1. BaAg in Pnma: r²SCAN resistivity × MFP, worst axis 32.7 ×10⁻¹⁶ Ω m²
2. EuCu6P2 in P4/mmm: r²SCAN resistivity × MFP, worst axis 17.0 ×10⁻¹⁶ Ω m², current spin polarization -17 %
3. RhPt3Sn in Cmcm: r²SCAN resistivity × MFP, worst axis 26.0 ×10⁻¹⁶ Ω m², current spin polarization 8 %
4. Ag5F2 in C2/m: r²SCAN resistivity × MFP, worst axis 63.4 ×10⁻¹⁶ Ω m²
5. Mg3Zr2NbN6 in C2/m: r²SCAN resistivity × MFP, worst axis 46.0 ×10⁻¹⁶ Ω m²
6. PrCo2P2 in I4/mmm: r²SCAN resistivity × MFP, worst axis 13.8 ×10⁻¹⁶ Ω m², current spin polarization 21 %
7. Mn2Pd5Au5 in C2/m: r²SCAN resistivity × MFP, worst axis 14.9 ×10⁻¹⁶ Ω m², current spin polarization 45 %
8. La3Si2 in P4/mbm: r²SCAN resistivity × MFP, worst axis 31.2 ×10⁻¹⁶ Ω m², current spin polarization -2 %